Computed values

CeHf2N4 (space group Cmcm)
functional: r2SCAN
average Bader charge of Ce: 2.05 e
average Bader charge of Hf: 2.39 e
average Bader charge of N: -1.71 e

MoPd5Ag2 (space group I4/mmm)
functional: r2SCAN
shortest Mo–Pd distance: 2.72 Å
nearest-neighbour spacing d(Pd–Pd): 2.72 Å
nearest-neighbour spacing d(Ag–Ag): 2.81 Å

ScCo3As2 (space group C2/m)
functional: r2SCAN
scandium 3d occupation number per atom: 2.0
mean energy of the filled scandium 3d states measured from the Fermi level: -2.53 eV
cobalt 3d occupation number per atom: 8.0
mean energy of the filled cobalt 3d states measured from the Fermi level: -1.87 eV
arsenic 4s occupation number per atom: 1.6
mean energy of the filled arsenic 4s states measured from the Fermi level: -12.57 eV

AgAu2Zn2 (space group C2/m)
functional: r2SCAN
B0: 124 GPa

CsUWO6 (space group Imma)
functional: r2SCAN+U shifted to the HSE06 gap
computed blueshift of the absorption onset from the bandgap: 1.59 eV
direct optical absorption onset E_onset at 10 μm⁻¹: 4.26 eV
α at 589 nm (direct transitions only): 0.00 per μm
ideal solar cell efficiency η (thickness L = 0.5 μm, direct absorption): 0.3 %

BaLaZnRuO6 (space group I-4), 99Ru Mössbauer spectrum
functional: r2SCAN
Ru Mössbauer isomer shift with respect to ruthenium metal: 0.02 mm/s
Ru quadrupole coupling constant: -0.04 mm/s
Vzz(Ru): -0.55 ×10²¹ V/m²
ruthenium electric field gradient (EFG) asymmetry parameter: 0.13

SrCu2SiS4 (space group I-42m)
functional: r2SCAN
C11: 111 GPa
C12: 72.1 GPa
C13: 55.5 GPa
C33: 58.5 GPa
C44: 30.0 GPa
C66: 35.6 GPa

AgSc2S4 (space group Fd-3m)
functional: r2SCAN
free-carrier plasma energy without interband screening: 2.56 eV
ħω of the lowest plasmon: 1.47 eV
width of the transparent window on the high-energy side of the plasmon: 0.00 eV
solar-weighted absorptance of an optically thick sample: 69 %
T_vis of a 10 nm film: 84 %
mean interband ε″ (800–2500 nm): 8.0

K6VP4 (space group P63mc)
functional: r2SCAN+rVV10
3d-projected local density of states at the Fermi level per eV per vanadium atom: 0.046
3p-projected local density of states at the Fermi level per eV per phosphorus atom: 2.22

Sr2EuTe3 (space group P-3m1)
functional: r2SCAN+rVV10 shifted to the HSE06 gap
n(E ⊥ c) at 589 nm: 2.40
refractive index along the c axis at 589 nm: 2.43

Pb2SiO4 (space group P-1)
functional: r2SCAN
energy above the convex hull: 0.0 meV atom⁻¹
cohesive energy per atom: 5.15 eV atom⁻¹
theoretical density: 7.44 g/cm3
SOC-corrected formation energy: -1.975 eV atom⁻¹
measured: Pb2SiO4 (phase not stated): density = 7.6 g/cm³, formation enthalpy = -327.39 kcal/mol (298 K, crystalline)

K3VO3Se (space group R3c)
functional: r2SCAN
V/N: 22.3 Å^3/atom

Li2Pb3PaS6 (space group C2/m)
functional: HSE06
computed Eg^dir: 2.14 eV

YScRuPt (space group P4mm)
functional: r2SCAN
4d-projected local density of states at the Fermi level per eV per yttrium atom: 0.20
3d-projected local density of states at the Fermi level per eV per scandium atom: 0.23
4d-projected local density of states at the Fermi level per eV per ruthenium atom: 0.17
5d-projected local density of states at the Fermi level per eV per platinum atom: 0.090

Cu2PtGa (space group F-43m)
functional: r2SCAN
imaginary part of the interband dielectric function at 3 eV: 5.2
imaginary part of the interband dielectric function at 5 eV: 6.9

Sn6AsTe3S2 (space group C2/m)
functional: r2SCAN+rVV10
450 nm reflectance: 67 %
550 nm reflectance: 69 %
633 nm reflectance: 69 %
650 nm reflectance: 69 %

Ra2CmMoO6 (space group I4/mmm)
functional: HSE06
computed Eg^dir: 1.01 eV

calcium titanium oxide (space group Imma)
functional: r2SCAN
energy spacing of the two uppermost valence bands: 0.13 eV

RbNa2B6O10Br (space group Pnma)
functional: r2SCAN
electron DOS effective mass: 0.54 m0
effective density of states at the conduction band edge at 300 K: 9.8e+18 cm^-3
gap to the next-higher conduction band: 0.60 eV
hole effective mass: 28 m0
hole DOS effective mass: 18 m0
valence-band effective DOS at 300 K: 1.9e+21 cm^-3

SrLa2MgN (space group P4/mmm)
functional: r2SCAN+rVV10
dip position in the reflection spectrum: 480 nm
R at the reflectance dip: 45 %

HfZr2Pt (space group P4/mmm)
functional: r2SCAN
Fermi-level density of states: 0.88 per eV per atom

Zr6AgAs2 (space group P-62m)
functional: r2SCAN
V/N: 20.5 Å^3/atom

Tl2SnGeCl6 (space group Cm)
functional: r2SCAN+rVV10
shortest Ge–Cl distance: 2.33 Å
shortest Sn–Cl distance: 2.55 Å
shortest Tl–Cl distance: 3.14 Å

MgRh3Zn4 (space group P4/mmm)
functional: r2SCAN
E_form: -0.45 eV atom⁻¹

Hf2In (space group I4/mmm)
functional: r2SCAN
nearest-neighbour spacing d(Hf–Hf): 3.09 Å
nearest-neighbour spacing d(In–In): 3.09 Å

Sc5Ag4Al (space group P4/mmm)
functional: r2SCAN
shortest Sc–Ag distance: 2.92 Å
shortest Sc–Al distance: 2.95 Å

C4H6N6O6 (space group P-1)
functional: r2SCAN+rVV10
electron effective mass me* (13° off the b-axis): 1.6 m0
electron effective mass at 16° from the normal to the bc plane: 4.9 m0
electron m* at 2° relative to the a–b plane normal: 10 m0

Pd6GaGe (space group P4/mmm)
functional: r2SCAN
imaginary part of the interband dielectric function at 3 eV: 16
imaginary part of the interband dielectric function at 5 eV: 5.2

SrNi10P6 (space group Pnma)
functional: r2SCAN
product of resistivity and electron mean free path along the least favourable axis: 47.0 ×10⁻¹⁶ Ω m²

HfTi2Al2 (space group P4/mbm)
functional: r2SCAN
largest local spin moment inside an integration sphere: 0.85 μ_B

Ti3FeAl3Ge2 (space group P-62m)
functional: r2SCAN
B0: 125 GPa

TmRh4B4 (space group P4_2/nmc)
functional: r2SCAN
mean atoms-in-molecules (AIM) basin volume for Tm: 13.4 Å³
mean atoms-in-molecules (AIM) basin volume for Rh: 14.7 Å³
mean atoms-in-molecules (AIM) basin volume for B: 7.7 Å³